DFT results

DFT-PBEsol gives Hf<sub>4</sub>Fe<sub>4</sub>Cu<sub>2</sub>Rh<sub>2</sub>AlIn<sub>3</sub> (Fmm2, orthorhombic) (biaxially strained by -0.5% in the (001) plane) a lattice constant a of 8.709 Å, a lattice constant b of 8.736 Å, a lattice constant c of 12.64 Å, a density of 11.34 g/cm³, a mean distance to the nearest neighbour of 2.631 Å and a shortest distance from Al to its first shell of neighbours of 2.565 Å.